Calculated properties

formula; space group; system; method; remark; result
Re_2 on hydroxylated α-Al2O3(0001) (15.3 bridging OH nm⁻²); -; minimum-energy configuration found, non-reacted with the surface; DFT (PBEsol); "the same calculation in r2SCAN+rVV10 missed its lab check; may include a change of the surface itself; the flat form isn't level"; "energy gain per atom on clustering of isolated adatoms (positive if clustering is favorable) 2.41 eV; energy to remove one atom from the cluster as an isolated adatom 4.83 eV; formation energy per atom relative to the bulk metal 5.71 eV; cluster binding energy per atom with respect to atoms in vacuum (> 0 if bound) 3.08 eV"
sphalerite zinc(II) selenide; -; hydrogen-hydrogen pair (H_i–H_i), charge 0, atom: Zn with 4 Se at 2.44 to 2.46 Å, 4.6 Å from the defect; r2SCAN meta-GGA; -; "QTAIM atomic charge of Zn in the ground state 0.80 e; Bader charge difference Δq of Zn (defective minus pristine crystal) 0.00 e"
2H-tungsten diselenide; P6_3/mmc; phosphorus-vacancy pair (PSe–VW), 2H polytype, at the measured lattice, charge -2, C1 but nearly Cs symmetry, local vibrational mode: the highest of 2; r2SCAN meta-GGA; "the ground state's spin is unsure; may depend on the cell's size and k-points"; harmonic wavenumber 399 cm-1
β-Si3N4; P63/m; Ge on Si's site next to P on Si's site, net spin 0 μB at charge -1 and 1 μB at charge -2, in a metastable form at charge -2; HSE06 + one-dimensional multiphonon theory; "it has rearranged away from the named sites; one charge is never the lowest (negative U); such values missed their lab check badly, and real capture can be far faster"; "electron capture cross-section σ_n at 300 K via direct multiphonon emission, defect charge q = -1 before capture 1.2e-19 cm²; electron capture cross-section σ_n at 150 K via direct multiphonon emission, defect charge q = -1 before capture 7.9e-22 cm²; electron capture cross-section σ_n at 450 K via direct multiphonon emission, defect charge q = -1 before capture 1.4e-18 cm²; electron trapping coefficient at 300 K via direct multiphonon emission, trap charge state -1 prior to capture 1.7e-12 cm³/s; apparent activation energy for thermally activated electron capture, from σ_n(T) near 300 K, capture at charge -1 0.17 eV"
α-cristobalite SiO2 cut along the (101) plane and hydroxylated to 4.9 Q³ Si–OH groups per nm²; -; "etch step (*O)SiCl3 + HCl(g) + H2O(g) → *OH + H2O(g) + SiCl4(g) (HCl breaking the last Si-O back bond, with H2O as the proton's relay; once the site has reacted with 2 HCl), cell area 1.63 nm²"; HSE06-D3(BJ)//r2SCAN+rVV10 with a ωB97M-V cluster correction; "r2SCAN+rVV10 missed its lab check on barriers; a higher saddle may lie on the way; the saddle covers only a later part of the step; the saddle covers only part of the step"; "E_TS (relative to separated reactants) 0.82 eV; backward activation energy E_a,b (adsorbed products as reference) 1.29 eV"
monoclinic ZrO2; P21/c; Te on O's site, charge -1, spin 1/2, on the O site with 3 Zr at a mean 2.09 Å, about C1 symmetry, nucleus: O with 4 Zr at 2.11 to 2.28 Å, 2.11 Å from the atom with the most spin; r2SCAN on HSE06 geometries; in a test radical the isotropic part was over 25% off the all-electron value; "¹⁷O Fermi contact term -2.26 MHz; anisotropic ¹⁷O hyperfine coupling constant b (A∥ = a + 2b) -6.02 MHz"
cubic niobium mononitride (NbN); Fm-3m; sheared along [1-10] on (111), cell otherwise free to relax; r2SCAN meta-GGA; "not checked against measurements; in r2SCAN the structure is unstable, or nearly so, even before it's strained; earlier instabilities weren't tested"; γ_eng at τ_peak 9.6 %
solid Fe2(C3H6Se2)(CO)6 (C3H6Se2 has SMILES [Se-]CCC[Se-]); -; molecular crystal, space group P21, 2 formula units per primitive cell, an ordered model of a disordered crystal; r2SCAN-D4//rev-vdW-DF2; the same calculation in rev-vdW-DF2 missed its lab check on differences between like compounds; "electronic energy change on sublimation (no vibrational terms) 102.5 kJ mol⁻¹; Δ_subH at 298 K 97.8 kJ mol⁻¹; D4 dispersion contribution to the static sublimation energy 64.5 kJ mol⁻¹"
transition state of the gas-phase silylation Ir(acac)(CO)2 + Si2Cl6 → Ir(SiCl3)(CO)2 + SiCl3OC(CH3)(CHC(CH3)(O)); -; "singlet path; acac: acetylacetonate"; ωB97X-D3(BJ); -; "Ir-O distance (breaking bond) 2.11 angstrom; Mayer bond order (MBO) of the Ir–O bond being broken 0.30; Si···Si distance (breaking bond) 3.25 angstrom; MBO of the breaking Si–Si bond 0.21; r(Ir–Si) for the bond being formed 3.58 angstrom; MBO of the forming Ir–Si bond 0.00"
adsorbate-free Al(111); -; "band of the skeletal bend at C bonded to Al and O (mixed with the skeletal bend at Al bonded to 9 Al and C; one mode per cell) at the reacting site after the step Ru(dmbd)(CO)3 → Ru(dmbd)(CO)2* + CO* (dmbd = 2,3-dimethylbutadiene), 1.1 nm² surface cell"; r2SCAN+rVV10; "such values missed their lab check in r2SCAN+rVV10; the product may have lower forms"; "harmonic wavenumber 315 cm-1; harmonic wavenumber with deuterium substituted for hydrogen 315 cm-1"
a free-standing (001) film of 5 cation layers cut from antipolar orthorhombic (Pbca) Hf0.5Zr0.5O2; -; indexed on a 10.0 × 5.2 × 5.1 Å cell, Hf and Zr in alternate planes, bare; r2SCAN on r2SCAN+rVV10 geometries; "not checked against measurements; it may have no barrier to the lower form; only metastable"; "surface energy per unit area (mean of both faces) 1.88 J/m2; E_rel (reference: bulk monoclinic P21/c) 658.1 meV per cation; vacuum-level difference ΔE_vac between the two sides (absolute value) 0.00 eV"
Pt substituting for one Si atom at a depth of 3.4 Å in Si/Ti-terminated TiSi(210); -; lattice parameters b < c < a; RPBE on rescaled rev-vdW-DF2 geometries; the same calculation in rev-vdW-DF2 missed its lab check on pure metals; "Pt_Si defect formation energy with chemical potentials from solid Pt and solid Si 0.31 eV; solute segregation energy (zero at the corresponding site 5.0 Å deep, negative where this site is more stable) -0.05 eV"
adsorbate-free RuO2(110); -; ordered monolayer of the carboxylic acid C19H38O2 (R-COOH → RCOO* + H*, R = octadecyl, H* on a surface anion), grafting density 3.4 molecules/nm², 2 per simulation cell; r2SCAN+rVV10 on rev-vdW-DF2 geometries; "this kind of calculation missed its lab check; r2SCAN+rVV10's magnetism here may be an artefact; such changes were mostly too negative; without spin, though the layer may be magnetic"; ΔΦ -0.77 eV
MgZnO2 (Pmc21) with 12.5% of the Mg sites occupied by Si (2.6×10²¹ cm⁻³); -; ordered alloy supercell, periodic charge-neutral doping, pristine r2SCAN lattice constants, SOC not included; HSE06 on r2SCAN geometries; this method missed its lab check; "Burstein–Moss shift ΔE_BM (undoped host, rigid bands, same electron concentration) 2.271 eV; m*_opt (undoped host, rigid bands, same electron concentration) 0.707 m0; unscreened plasmon energy of the undoped host at matched electron density in the rigid-band approximation (RBA) 3.21 eV"
hydrolytic cleavage of the silicon–nitrogen bond of the SiCN model compound SiF3-N(CH3)SiH3 facilitated by aqueous H3PO4; -; extra explicit waters: 3, etchant: 1 M, mechanism: associative; ωB97M-V/C-PCM//B3LYP-D4; this method missed its lab check; "Gibbs free energy of the reactant complex relative to the separated reactants at 25 °C 26.8 kJ mol⁻¹; Gibbs energy of activation Δ‡G for TS1 measured from the isolated reactants (formation of the Si-O bond, 25 °C) 36.8 kJ mol⁻¹; ΔG of the first intermediate (adduct) vs. separated reactants at 25 °C 22.5 kJ mol⁻¹; relative Gibbs energy of TS2 (2 H transfers, 25 °C, separated reactants = 0) 46.2 kJ mol⁻¹; Gibbs free energy of the second intermediate (adduct) relative to the separated reactants at 25 °C -14.8 kJ mol⁻¹; G(TS3, Si-O forming) − G(separated reactants) at 25 °C 1.8 kJ mol⁻¹"
bare TiN(100); -; "N atom (bonded to 2 C and Hf, and to Ti of the surface; N-C 1.47 Å, N-Hf 2.16 Å, N-surface Ti 2.29 Å) of intact adsorbed HfCp(NMe2)3, coverage 0.86 per nm²"; r2SCAN ΔSCF on r2SCAN+rVV10 geometries; "not checked against measurements; the hole is probably overscreened in this small cell"; "core-level N 1s binding-energy shift (relative to N bonded to 2 C and Hf in gaseous HfCp(NMe2)3, a mean over 3 such atoms, after adding the adsorbate-free surface's work function) -0.62 eV; final-state (screening) part of the N 1s shift (relative to N bonded to 2 C and Hf in gaseous HfCp(NMe2)3, a mean over 3 such atoms, after adding the adsorbate-free surface's work function) -1.95 eV"
OH-terminated anatase TiO2(001) (4.7 terminal OH nm⁻²); -; "surface O atom (bonded to Ti, and to Si of the adsorbate; accepting an H bond from O; 0.1 Å above the adsorbate-free surface's top heavy atom) beside the adsorbed product of the step O-H* + Si2Cl6 → O-Si(SiCl3)Cl2* + HCl (SiCl3 = trichlorosilyl), θ = 0.78 nm⁻²"; r2SCAN+rVV10; "the real surface's full reconstruction is left out; the product may have lower forms"; "O–Ti bond length 1.87 angstrom; O–Si bond length to the adsorbate 1.62 angstrom; hydrogen-bond distance to the H of the donor O–H group 1.69 angstrom"
P replacing Si near the interface of Al2O3 on Si(001); -; in the silicon, 3.2 Å away from interface 1 with Al2O3, top (001) face; r2SCAN meta-GGA; "one site in one model; shallow levels aren't counted; includes a wider rearrangement of the stack"; charge state stable for all Fermi levels in the Si band gap 1 e
S substituting for Al at the coincidence interface of NiAl(110) with N-terminated wurtzite AlN(000-1); -; one solute atom per 0.93 nm², with AlN strained 3.7% and -2.7% to fit a 8:11 surface-cell match at 12.4° rotation; r2SCAN meta-GGA; "not checked against measurements; an idealized interface, with no sites tried inside the AlN"; lowest segregation energy, referenced to a substitutional site in bulk NiAl (negative values favour segregation) -2.28 eV
orthorhombic Mg1 O2 Zn1; Pmc2_1; fluorine interstitial (F_i), ordered alloy; r2SCAN meta-GGA; a lower state may be missing; "no. of unpaired electrons for defect charge 0 1; no. of unpaired electrons for defect charge -1 0.0"
cubic tungsten (W); Im-3m; solute element Mn at the (110)-oriented free surface, unreconstructed vicinal (5 4 -1) surface, steps along [1-11], terrace width 11.6 Å, one Mn atom per 8.2 Å of step length; RPBE on rescaled PBEsol geometries; "the same calculation in r2SCAN+rVV10 missed its lab check; a single point with large forces left, so relaxing it would change the energy"; "E_terrace − E_step (total energies at the most stable site of each kind, positive if the step is preferred) 0.31 eV; change in step line energy upon Mn segregation from the terrace to the step edge -37 meV/Å; log₁₀ of the step/terrace Boltzmann population ratio per site at 25 °C (lowest-energy site of each, dilute limit) 5.2; log₁₀ of the step/terrace Boltzmann population ratio per site at 200 °C (lowest-energy site of each, dilute limit) 3.2; log₁₀ of the step/terrace Boltzmann population ratio per site at 400 °C (lowest-energy site of each, dilute limit) 2.3"
monoclinic HfO2; P21/c; La on Hf's site next to interstitial H, in its lowest form at each charge; DD-r2SCAN; not checked against measurements; "(0/−2) thermodynamic transition level above the valence band edge 4.64 eV; rate of change with pressure of E_T − E_V for the (0/-2) level 11 meV/GPa; pressure coefficient of the depth of the (0/-2) charge transition level below the conduction band edge -3 meV/GPa"
V_O near the Al2O3/InP(001) interface (In-terminated InP); -; 0.1 Å into the amorphous Al2O3 from interface 1, the upper cation-terminated (001) face of InP against Al2O3, at a site bonded to 1 Al + 2 In; HSE06 hybrid DFT; "one site in one model; one charge is only metastable; includes a wider rearrangement of the stack; a charge may be bound only by the small cell; this method missed its lab check"; "vertical charge transition level above the InP VBM (charge -2 → -1) 1.72 eV; E_rel (q: -2 → -1, after the vertical transition) 0.43 eV; configuration coordinate displacement ΔQ for the -1/-2 transition 5.3 amu^½ Å"
transition state for N diffusion into the ferromagnetic Ni(111) surface; -; N coverage 2.1 atoms/nm², between the most stable subsurface sites at depths of up to 2.15 Å and 2.15–4.3 Å; rev-vdW-DF2; -; "N local-mode frequency, lower of two normal to the migration path, host frozen 778 cm-1; higher of the two N vibrational frequencies perpendicular to the path (host atoms fixed) 785 cm-1"